Simulation summary

| Crystal | Space group | System | Theory | Computed bandgap energy [eV] |
|---|---|---|---|---|
| (010)-oriented Ag2Zn2TeO6 surface | C2/m, no. 12 | thickness t = 13.8 Å | r²SCAN+D3(BJ) | 1.2 |